Formula & System & Functional & Remark & Result \\
\hline
Al2O3 on Al0.25Ga0.75N(0001) & N atom (bonded to 1 H at 1.02 Å and 3 Ga at 1.96 to 1.98 Å; 1.0 Å into the Al0.25Ga0.75N from the interface at the N face (000-1) of Al0.25Ga0.75N) in a stack & PBEsol ΔSCF on HSE06 geometries & atoms' shifts narrowly missed their lab check; one small model of the interface; the glass has partly ordered & ΔBE(N 1s) vs. the Al$_{0.25}$Ga$_{0.75}$N interior mean 0.94 eV; initial-state shift ΔE$_B$ of the N 1s level relative to its mean in the interior of the Al$_{0.25}$Ga$_{0.75}$N 0.54 eV; total minus initial-state N 1s core-level shift (both relative to the mean line inside the Al$_{0.25}$Ga$_{0.75}$N) 0.40 eV \\
amorphous InGaZnO4 & Zn atom (bonded to 3 O and 1 H; to 4 O without the defect; 1.86 Å from the defect) at an O vacancy holding one H (charge +1; as H on metal; the missing O was bonded to 1 In, 1 Ga and 1 Zn; nearest metals Ga at 2.0 Å, Zn at 2.0 Å, In at 2.5 Å, Zn at 3.2 Å and In at 3.4 Å) & HSE06 on r2SCAN geometries & such values missed their lab check; a learned potential made the glass & ⁶⁷Zn quadrupolar coupling constant C_Q -26.1 MHz \\
[RuO(O$_2$)(OH)$_3$]⁻(aq) & trigonal bipyramidal, triplet, ligand bound by 1 O; ligand, in any protonation state: peroxide & B3LYP-D4/C-PCM with no outer waters & a ligand is largely a radical, so the oxidation state is only formal & largest harmonic wavenumber 3771 cm^-1 \\
single Au adatom on α-cristobalite SiO2(101) with 4.9 F per nm² & unreacted with the surface & r2SCAN+rVV10 & this method missed its lab check & single-atom adsorption strength relative to the gas-phase atom (higher = more strongly bound) 0.35 eV \\
elementary step COOH* + * → CO* + OH* on Mo(321) & - & rev-vdW-DF2 & - & d$_{TS}$(C-O), breaking bond 1.64 Å; imaginary frequency of the transition state (magnitude, rigid slab) 333 cm^-1; net Bader charge of the adsorbate at the transition state -1.19 e; zero-point energy correction to the forward activation energy -0.09 eV \\
bare Ru(0001) slab & tricarbonyl(1,3-cyclohexadiene)ruthenium adsorbed on a full inhibitor layer of butanal (bound by butanal → C4H7O* + ½ H2; 3.8 per nm²), A = 1.57 nm² per cell & transition-state theory on r2SCAN+rVV10 & not checked against measurements; with estimated vibrations & Arrhenius activation energy E$_a$,des for desorption of the intact molecule, T = 250 °C 0.64 eV; log10(A$_{des}$ / s⁻¹) for molecular desorption at 250 °C 18.1; log10(k$_{des}$/s⁻¹) for molecular desorption at 150 °C 10.4; log10(k$_{des}$/s⁻¹) for molecular desorption at 250 °C 11.9; log10(k$_{des}$/s⁻¹) for molecular desorption at 350 °C 12.8 \\
Cu(111) + 13.7 N/nm² (adsorbed on the bare surface) & reaction N(g) → N(surface), surface area of 0.66 nm² per cell & r2SCAN+rVV10 & this method missed its lab check; a rebuilt layer, which a real surface needn't reach & average ΔE of reaction over the coverage range from zero to the present coverage -3.83 eV \\
gaseous CoOF2 & name: difluorooxocobalt & binary-encounter-Bethe (BEB) theory on Hartree-Fock orbitals with an ωB97M-V threshold & not checked against measurements; its ionization threshold is unsure; Hartree-Fock's electronic state may differ from DFT's & peak electron-impact total ionization cross section (TICS) 5.59 Å²; electron ionization (EI) cross-section peak energy 127 eV \\